Computed values

Q: What does HISS give for N on O's site in amorphous Ga-Zn oxide (Ga:Zn = 1:2) (at an O site originally bonded to Ga at 1.83 Å, Ga at 1.85 Å, Zn at 1.99 Å) (remark: a learned potential made the glass; not checked against measurements, and a related check on crystals missed; a single hole may be bound too weakly; one site in one model)?
A: The effective correlation energy U is 0.11 eV.

Q: What does DFT (r2SCAN) give for an interstitial O$_2$ molecule in a-InZnO with In:Zn = 1:3 (at a site beside a void where it rests at charge 0 as a triplet O2 molecule, with O bonded to no metal, and O bonded to no metal) (remark: a learned potential made the glass; not checked against measurements, and a related check on crystals missed; one site in one model; in a larger cell the conduction band may take its electrons)?
A: The effective correlation energy U is -0.16 eV.

Task: estimate the TASK result for N vacancy close to the Si(001)/Si$_4$O$_5$N$_2$ interface (4.1 Å into the amorphous Si4O5N2 from interface 1, at a site bonded to 3 Si) (remark: one site in one model; the defect moves or rebonds away from this site; includes a wider rearrangement of the stack; the same calculation in HSE06 missed its lab check).
Answer: effective correlation energy U (charge 0) 0.81 eV

Q: What does HISS give for O interstitial defect in amorphous InGaZnO$_4$ (at a site where it rests at charge 0 as a peroxide ion, with O bonded to Zn at 2.05 Å, Ga at 2.07 Å, and O bonded to Ga at 1.95 Å, Zn at 2.10 Å, In at 2.28 Å) (remark: a learned potential made the glass; not checked against measurements, and a related check on crystals missed; a single hole may be bound too weakly; one site in one model)?
A: The effective correlation energy U is 0.03 eV.

Q: What does hybrid DFT (HSE06) give for an O$_2$ molecule at an interstitial site in amorphous InGaZnO with an In:Ga:Zn ratio of 2:1:3 (at a site beside a void where it rests at charge 0 as a triplet O2 molecule, with O bonded to In at 2.63 Å, and O bonded to no metal) (remark: a learned potential made the glass; not checked against measurements, and a related check on crystals missed; one site in one model)?
A: The effective correlation energy U is 0.03 eV.

Q: What does HSE06 (relaxed in HSE06) give for oxygen interstitial (O_i) in amorphous In-Ga oxide with In:Ga = 1:2 (at a site where it rests at charge 0 as a peroxide ion, with O bonded to Ga at 1.90 Å, Ga at 2.05 Å, and O bonded to Ga at 1.97 Å, Ga at 2.01 Å) (remark: a learned potential made the glass; not checked against measurements, and a related check on crystals missed; one site in one model; includes a lasting rearrangement of the glass)?
A: The effective correlation energy U is -0.95 eV.

Q: What does HISS give for N_O in amorphous In-Ga-Zn-O (In:Ga:Zn = 2:2:1) (at an O site originally bonded to Ga at 1.85 Å, Ga at 1.86 Å, In at 2.25 Å) (remark: a learned potential made the glass; not checked against measurements, and a related check on crystals missed; a single hole may be bound too weakly; one site in one model)?
A: The effective correlation energy U is 0.92 eV.

Q: What does TASK give for a Ga dangling bond back-bonded to three N atoms near the interface of SiO$_2$ on the polar faces of Al$_{0.25}$Ga$_{0.75}$N (0.5 Å into the Al0.25Ga0.75N from interface 1, the metal face, (0001), of Al0.25Ga0.75N against SiO2) (remark: one site in one model; the same calculation in HSE06 failed its lab check on Si and SiC)?
A: The effective correlation energy U (charge 0) is 0.99 eV.

Q: What does DFT (r2SCAN) give for H interstitial near the amorphous Al$_2$O$_3$/amorphous In$_3$GaZn$_2$O$_8$ interface (0.5 Å into the amorphous In3GaZn2O8 from interface 1, bonded to 1 O at charge +1, bonded to 1 In + 1 Zn at charge -1) (remark: one site in one model; its depth differs with its charge; the same calculation in HSE06 missed its lab check)?
A: The effective correlation energy U (charge 0) is -3.44 eV.

Q: What does DD-PBE0 give for the O$_2$ interstitial in amorphous In$_2$O$_3$ (at a site beside a void where it rests at charge 0 as a triplet O2 molecule, with O bonded to no metal, and O bonded to In at 2.62 Å) (remark: a learned potential made the glass; not checked against measurements, and a related check on crystals missed; one site in one model)?
A: The effective correlation energy U is -0.51 eV.

Q: What does DFT (r2SCAN) give for O vacancy close to the Si(110)/SiO$_2$ interface (0.2 Å into the amorphous SiO2 from interface 1, at a site bonded to 2 Si) (remark: one site in one model; not converged with the cell's size; the same calculation in HSE06 missed its lab check)?
A: The effective correlation energy U (charge +1) is -1.59 eV.

Task: estimate the DFT (r2SCAN) result for self-trapped holes (a peroxide at charge +2) in amorphous Ga2O3 (on atoms within a few Å of an O site at the top of the valence band, originally bonded to Ga at 1.84 Å, Ga at 1.92 Å, Ga at 2.11 Å) (remark: a learned potential made the glass; not checked against measurements, and a related check on crystals missed; a single hole may be bound too weakly; one site in one model; a lower form of another sort isn't counted; the holes would rather be in the valence band).
Answer: effective correlation energy U -0.58 eV